* VReSi4(100) surface (C2/m, monoclinic), 11.6 Å film: PET-OMat-S (machine-learned potential) specific surface energy 2.24 J m⁻²
* NiTeSe (P3m1), (11-20) surface, 9.3 Å film: PET-OMat-S (machine-learned potential) specific surface energy 0.60 J m⁻²
* anatase-type SnO2(100) surface, 4.0 Å film: SevenNet-0+D3(BJ) (machine-learned potential) specific surface energy 0.96 J m⁻²
* ordered InP0.5As0.5(11-20) surface (R3m, rhombohedral), 6.4 Å film: PW91 (remark: doubtful: it includes the strain energy of another functional's geometry) specific surface energy 0.55 J m⁻²
* ordered GaAs0.8Sb0.2(010) surface (Cm, monoclinic), 4.1 Å film: PBE specific surface energy 0.41 J m⁻²
* Sn5Sb(010) surface (Cm, monoclinic), 6.0 Å film: PBE specific surface energy 0.20 J m⁻²
* rock-salt CaSe (Fm-3m), (001) surface, 14.7 Å film: PBEsol specific surface energy 0.43 J m⁻²
* InAlPAs (R3m), (11-20) surface, 4.1 Å film: PET-OMat-S (machine-learned potential) specific surface energy 0.45 J m⁻²
* PtCuAl3(11-20) surface (P3m1, trigonal), 4.2 Å film: PBE specific surface energy 1.21 J m⁻²
* PtNiGeSi(010) surface (P2_1/m, monoclinic), 7.2 Å film: PET-OMat-S (machine-learned potential) specific surface energy 1.29 J m⁻²
* Ba2CdAs2(100) surface (Cmc2_1, orthorhombic), 4.6 Å film: PBEsol specific surface energy 0.61 J m⁻²
* cubic SrF2(111) surface (Fm-3m, cubic), 10.1 Å film: PBEsol+D3(BJ) (remark: doubtful: it includes the strain energy of another functional's geometry) specific surface energy 0.60 J m⁻²; vs measured: surface energy 0.356 J/m² (single crystal, (111) face, cleavage)